compound & functional & remark & result \\
\hline
single Co adatom at a densely packed step edge of Ta(110) & transition-state theory on PBEsol & the same calculation in r2SCAN+rVV10 missed its lab check on barriers; functionals disagree on its spin; the prefactor is assumed, and may be tenfold off & exchange-mediated step-descent rate per path, 25 °C 180 s⁻¹; exchange-mediated step-descent rate per path, 100 °C 19000 s⁻¹; exchange-mediated step-descent rate per path, 250 °C 3.9e+06 s⁻¹; exchange-mediated step-descent rate per path, 400 °C 7.4e+07 s⁻¹ \\
a single Ti adatom at a B step (with a triangular microfacet) of Rh(111) & transition-state theory on RPBE with PBEsol's prefactor & the same calculation in r2SCAN+rVV10 missed its lab check on barriers; the prefactor is assumed, and may be tenfold off & exchange-mediated step-descent rate per path, 25 °C 9.6e+08 s⁻¹; exchange-mediated step-descent rate per path, 100 °C 4.8e+09 s⁻¹; exchange-mediated step-descent rate per path, 250 °C 3e+10 s⁻¹; exchange-mediated step-descent rate per path, 400 °C 8.4e+10 s⁻¹ \\
single Pd adatom at a B-type step on Pd(111) & transition-state theory on RPBE with PBEsol's prefactor & the same calculation in r2SCAN+rVV10 missed its lab check on barriers; the slab's magnetism may be an artefact; the prefactor is assumed, and may be tenfold off & exchange-mediated step-descent rate per path, 25 °C 4.7e+07 s⁻¹; exchange-mediated step-descent rate per path, 100 °C 3.9e+08 s⁻¹; exchange-mediated step-descent rate per path, 250 °C 4.5e+09 s⁻¹; exchange-mediated step-descent rate per path, 400 °C 1.7e+10 s⁻¹ \\
isolated Cr(ads) at step B (triangular microfacet) of Au(111) & transition-state theory on PBEsol with r²SCAN+rVV10's prefactor & the same calculation in r2SCAN+rVV10 missed its lab check on barriers; the prefactor is assumed, and may be tenfold off; only a scale, as the barrier is under 3 kT & exchange-mediated step-descent rate per path, 400 °C 1.8e+11 s⁻¹ \\